CaRhSb2 in R3m, rhombohedral was studied in r²SCAN+rVV10, where its field gradient Vzz (Ca) equals -1.24 ×10²¹ V/m², its field gradient's asymmetry (Ca) equals 0.00, its quadrupole coupling size (Ca) equals 1.22 MHz, its highest NQR line (Ca) equals 0.262 MHz, its field gradient Vzz (Rh) equals 2.47 ×10²¹ V/m² and its field gradient's asymmetry (Rh) equals 0.00.
YScSi2O7 in C2 was studied in r²SCAN, where its electron mass (at 13° from [101]) equals 1.9 m_e, its electron mass (along b) equals 2.1 m_e and its electron mass (at 8° from [10−1]) equals 2.7 m_e.
Within r²SCAN+U, Li4BiMnO6 in C2, monoclinic is found to have a mean electron mass of 0.88 m_e.
Within r²SCAN, Rb2Li14Hf3O14 in Immm, orthorhombic is found to have an energy above hull of 0.0 meV/atom, a cohesive energy of 5.01 eV/atom, a density of 4.86 g/cm³ and a formation energy with spin-orbit coupling of -2.514 eV/atom.
Within r²SCAN, Sr6Rh2Pt in P-31m, trigonal is found to have a width of hyperbolic range of 0.00 eV and a mean interband ε2 from 800 to 2500 nm of 22.
Within r²SCAN+rVV10, KNa2MnS4 in I-42m, tetragonal is found to have a volume of 24.7 Å³/atom.
Within r²SCAN, YTiN2 in R-3m, rhombohedral is found to have a volume of 11.7 Å³/atom.
TiO2 in Pnma, orthorhombic was studied in r²SCAN, where its bulk modulus equals 26 GPa. Experiment gives TiO2 (rutile, P42/mnm) a bulk modulus of 224 GPa.
Zr4PdC2 in Cmcm, orthorhombic was studied in r²SCAN, where its reflectance (450 nm) equals 39 %, its reflectance (550 nm) equals 43 %, its reflectance (633 nm) equals 46 % and its reflectance (650 nm) equals 47 %.
Ba(O2)5 in P4/mmm, tetragonal was studied in r²SCAN+rVV10, where its net moment equals 0.00 μB/atom.
Within r²SCAN, MoCr8 in I4/mmm, tetragonal is found to have a bulk modulus of 117 GPa.
Within r²SCAN+rVV10, C20H25NO5 in P1, triclinic is found to have a field gradient Vzz (N) of -11.5 ×10²¹ V/m², a field gradient's asymmetry (N) of 0.04, a quadrupole coupling size (N) of 5.68 MHz and a highest NQR line (N) of 4.31 MHz.